First-principles data

freestanding (-111)-oriented monoclinic HfO2 (P21/c) thin film with a thickness of 5 cation layers, with 4 adsorbed HF per face in a 44 Å² surface unit cell
functional: one-shot HSE06 on r2SCAN+rVV10 orbitals and geometries
remark: not checked against measurements
surface energy (mean of both faces, relative to the crystal and free HF at 0 K): -0.9 J/m2
energy relative to the bulk monoclinic (P21/c) phase and free HF at 0 K: -250.7 meV per cation
energy change from the bare film (per HF taken up, negative if favorable): -1.395 eV

a free-standing (010) film of 5 cation layers cut from polar orthorhombic (Pca21) ZrO2, polar axis c, bare
functional: PBEsol on r2SCAN+rVV10 geometries
remark: not checked against measurements; it may have no barrier to the lower form; only metastable
surface energy (mean of both faces): 1.9 J/m2
energy relative to the bulk monoclinic (P21/c) phase: 681.1 meV per cation
magnitude of the difference between its faces' vacuum levels: 0.05 eV

a free-standing (100) film of 6 cation layers cut from monoclinic (P21/c) Hf0.5Zr0.5O2, Hf and Zr in alternate planes, with 2 × (O added as a peroxide) on each face per 27 Å² cell
functional: one-shot HSE06 on r2SCAN+rVV10 orbitals and geometries
remark: not checked against measurements
surface energy (mean of both faces, relative to the crystal and free O2 at 0 K): 2.2 J/m2
energy relative to the bulk monoclinic (P21/c) phase and free O2 at 0 K: 625.4 meV per cation
energy change from the bare film (per O added as a peroxide, taking up O2, negative if favorable): 0.405 eV
change in ionisation energy from the bare film (from the bulk band edge, mean of both faces): 1.38 eV